crystal  case  method  remark  result
parallel bilayer of InSe in AbbA AbbA stacking  anion sites in capitals, lowest plane first, at a biaxial strain of -2%  HSE06-D3(BJ) on r2SCAN+rVV10 geometries  not checked against measurements; sensitive to the layer spacing, which this method didn't relax  stacking energy relative to AbbA BccB 126.65 meV per unit cell
parallel bilayer of GaSe-type AlTe on InSe in AbbA AbbA stacking  bottom-up stacking notation, uppercase anions, strained into a commensurate 1×1 cell  optB86b-vdW  not checked against measurements; sensitive to the choice of valence shells  stacking energy relative to AbbA BccB 90.15 meV per unit cell; interlayer gap Δz between the interfacial atomic planes 3.965 Å
a parallel bilayer of GaS midway between AbbA BccB and AbbA CaaC stacking  sites lettered from the bottom, anions in capitals  r2SCAN+rVV10  not checked against measurements  stacking energy relative to AbbA BccB 13.23 meV per unit cell; interlayer gap Δz between the interfacial atomic planes 3.310 Å